DFT results

orthorhombic TiVO₄ in Pmn2₁, orthorhombic, at T = 300 K | r2SCAN+U | ω at 50% κ_ph accumulation (100 nm grains) 125 1/cm | ω at 90% κ_ph accumulation (100 nm grains) 307 1/cm
rhombohedral AgBS₂ in R3c, rhombohedral | r2SCAN (remark: without LO-TO splitting) | top zone-centre optical mode 961 1/cm
rutile NiF₂ in P4₂/mnm, tetragonal | r2SCAN+U | calculated minimum direct energy gap 4.77 eV; vs lab value: band gap 9.0 eV
lithium gallosilicate bromide sodalite (Li₄Ga₃Si₃O₁₂Br) | r2SCAN (remark: signs depend on the cell's orientation) | ionic contribution to the clamped EO tensor element r41 -0.24 pm/V